DFT results

| Compound | Space group | Method | Remark | Result |
|---|---|---|---|---|
| tetragonal nickel niobate | #113 | N12 | doubtful: it includes the strain energy of another functional's geometry | E − E(Cmmm ordering) -42.97 meV per atom |
| trigonal MnFe₂Co₄Pt₂ | #156 | PET-OMat-S (machine-learned potential) | - | lowest optical-branch frequency at the BZ center (negative for an imaginary mode) 19.86 cm-1 |